Simulation summary

film of orthorhombic Al4CO4(010) on orthorhombic SiSe2(010) by r2SCAN+rVV10 with HSE06 band edges → ΔEv (Al4CO4 relative to SiSe2) -1.34 eV, ΔEc (Al4CO4 relative to SiSe2) 1.21 eV
film of monoclinic Cu2SnS3(010) on cubic GaP(110) by r2SCAN+rVV10 with HSE06 band edges → ΔEv (Cu2SnS3 relative to GaP) 0.524 eV, ΔEc (Cu2SnS3 relative to GaP) -1.09 eV